First-principles data

gas-phase dissociation InF3(py) → InF2(py) + F, py: pyridine / r²SCAN-D4//ωB97X-D3(BJ) (remark: not checked against measurements) / bond cleavage energy at 0 K: 4.73 eV
the gas-phase dissociation Rh(CO)(PMe3) → Rh(CO) + PMe3 / ωB97M-V//ωB97X-D3(BJ) (remark: not checked against measurements) / bond cleavage energy at 0 K: 1.70 eV
vapor-phase elimination of atomic Cl from BCl(OH2) to give B(OH2) / r²SCAN-D4//ωB97X-D3(BJ) (remark: not checked against measurements) / bond cleavage energy at 0 K: 5.00 eV
vapor-phase elimination of atomic F from InH2F to give InH2 / CCSD(T)//ωB97X-D3(BJ) (remark: not checked against measurements) / bond cleavage energy at 0 K: 5.13 eV
the gas-phase dissociation c-C4H2F4 → C4HF4 (SMILES FC1(F)[C]=CC1(F)F) + H, parent molecule: 3,3,4,4-tetrafluorocyclobutene / CCSD(T)//ωB97X-D3(BJ) (remark: not checked against measurements) / bond cleavage energy at 0 K: 4.99 eV
vapor-phase elimination of atomic H from WH2Cl to give WHCl / ωB97M-V//ωB97X-D3(BJ) (remark: not checked against measurements) / bond cleavage energy at 0 K: 2.98 eV
the gas-phase dissociation LaH2(NH2) → LaH(NH2) + H / ωB97M-V//ωB97X-D3(BJ) (remark: not checked against measurements) / bond cleavage energy at 0 K: 3.05 eV
gas-phase dissociation AsH2(OtBu) → AsH2 + OtBu / CCSD(T)//ωB97X-D3(BJ) (remark: not checked against measurements) / bond cleavage energy at 0 K: 2.87 eV